Calculated properties

ωB97M-V//ωB97X-D3(BJ) gives the gas-phase dissociation HfCp(OMe)3⁻ → Hf(OMe)3 + Cp⁻ (remark: not checked against measurements; the ion is at best metastable) an energy of dissociation at 0 K of 1.62 eV.
ωB97M-V//ωB97X-D3(BJ) predicts that the gas-phase dissociation CuH(dmap)⁺ (rearranged) → Cu(dmap)⁺ + H (dmap: 1-dimethylamino-2-propoxo) (remark: not checked against measurements) has an energy of dissociation at 0 K of 4.18 eV.
ωB97M-V//ωB97X-D3(BJ) gives the gas-phase dissociation InMe(Me-amd)⁻ → In(Me-amd) + CH3⁻ (Me-amd: N,N'-dimethylacetamidinato) (remark: not checked against measurements) an energy of dissociation at 0 K of 2.10 eV.
ωB97M-V//ωB97X-D3(BJ) gives the gas-phase dissociation AlH2(SiMe3)⁻ → AlH(SiMe3)⁻ + H (remark: not checked against measurements) an energy of dissociation at 0 K of 2.79 eV.
ωB97M-V//ωB97X-D3(BJ) predicts that the gas-phase dissociation La(iPrCp)3⁺ (rearranged) → La(iPrCp)2⁺ (rearranged) + iPrCp (remark: not checked against measurements) has an energy of dissociation at 0 K of 1.51 eV.
ωB97M-V//ωB97X-D3(BJ) gives the gas-phase dissociation GeCl3(OSiMe3)⁺ → GeCl2(OSiMe3)⁺ + Cl (remark: not checked against measurements) an energy of dissociation at 0 K of 2.19 eV.
ωB97M-V//ωB97X-D3(BJ) predicts that the gas-phase dissociation GaH2(OSiMe3)⁻ → GaH(OSiMe3) + H⁻ (remark: not checked against measurements) has an energy of dissociation at 0 K of 2.98 eV.
ωB97M-V//ωB97X-D3(BJ) gives the gas-phase dissociation Mg(NEtMe)(OH)⁺ → Mg(NEtMe)⁺ (rearranged) + OH (remark: not checked against measurements) an energy of dissociation at 0 K of 4.05 eV.
ωB97M-V//ωB97X-D3(BJ) gives the dissociation of gaseous HfF2(NH3)⁺ into HfF(NH3) and F⁺ (remark: not checked against measurements) an energy of dissociation at 0 K of 18.11 eV.
ωB97M-V//ωB97X-D3(BJ) predicts that the dissociation of gaseous CF3CH2OH⁺ into CF3CHOH and H⁺ (parent molecule: 2,2,2-trifluoroethanol) (remark: not checked against measurements) has an energy of dissociation at 0 K of 6.55 eV.
ωB97M-V//ωB97X-D3(BJ) gives the gas-phase dissociation Ni(MeCp)(allyl)⁺ (rearranged) → Ni(allyl) + MeCp⁺ (remark: not checked against measurements; a ground state's spin is unsure) an energy of dissociation at 0 K of 5.09 eV.
ωB97M-V//ωB97X-D3(BJ) gives the gas-phase dissociation MoPhF5⁻ → MoPhF4 + F⁻ (remark: not checked against measurements) an energy of dissociation at 0 K of 3.52 eV.
ωB97M-V//ωB97X-D3(BJ) gives the gas-phase dissociation MoOCl(NEtMe)⁻ → MoOCl + NEtMe⁻ (remark: not checked against measurements) an energy of dissociation at 0 K of 4.17 eV.
ωB97M-V//ωB97X-D3(BJ) predicts that the gas-phase dissociation ZnH(NEtMe)⁻ → ZnH⁻ + NEtMe (remark: not checked against measurements; the ion is at best metastable) has an energy of dissociation at 0 K of 1.84 eV.
ωB97M-V//ωB97X-D3(BJ) gives the dissociation of gaseous LaCl3⁺ into LaCl2 and Cl⁺ (remark: not checked against measurements) an energy of dissociation at 0 K of 8.25 eV.
ωB97M-V//ωB97X-D3(BJ) predicts that the gas-phase dissociation SiH3(NsBu2)⁺ → SiH2(NsBu2) + H⁺ (remark: not checked against measurements) has an energy of dissociation at 0 K of 9.66 eV.
ωB97M-V//ωB97X-D3(BJ) predicts that the gas-phase dissociation V(iPr)Cl3⁺ (rearranged) → VCl3 + iPr⁺ (remark: not checked against measurements) has an energy of dissociation at 0 K of 0.66 eV.
ωB97M-V//ωB97X-D3(BJ) gives the dissociation of gaseous NH2Cl⁺ into NHCl and H⁺ (remark: not checked against measurements) an energy of dissociation at 0 K of 7.81 eV.
ωB97M-V//ωB97X-D3(BJ) gives the gas-phase dissociation SiF3(OSiMe3)⁻ → SiF2(OSiMe3) + F⁻ (remark: not checked against measurements; the ion is at best metastable; a dipole-bound anion wouldn't show in this basis) an energy of dissociation at 0 K of 3.07 eV.
ωB97M-V//ωB97X-D3(BJ) predicts that the breakup of the free negative ion CF2BrI⁻ into CF2Br and I⁻ fragments (remark: not checked against measurements) has an energy of dissociation at 0 K of 0.60 eV.
ωB97M-V//ωB97X-D3(BJ) gives the gas-phase dissociation InMe2(CH2SiMe3)⁺ → InMe(CH2SiMe3) + CH3⁺ (remark: not checked against measurements) an energy of dissociation at 0 K of 4.77 eV.
ωB97M-V//ωB97X-D3(BJ) gives the gas-phase dissociation 4-MeOC6H4NH2⁻ (in loosely held pieces) → C6H6N (SMILES Nc1cc[c]cc1) + OCH3⁻ (parent molecule: 4-methoxyaniline) (remark: not checked against measurements; the ion is at best metastable) an energy of dissociation at 0 K of 2.25 eV.
ωB97M-V//ωB97X-D3(BJ) predicts that the gas-phase dissociation AlMe(NCO)⁺ → AlMe⁺ + NCO (remark: not checked against measurements) has an energy of dissociation at 0 K of 4.67 eV.
ωB97M-V//ωB97X-D3(BJ) gives the gas-phase dissociation Al(NCO)2⁺ → Al(NCO) + NCO⁺ (remark: not checked against measurements) an energy of dissociation at 0 K of 7.24 eV.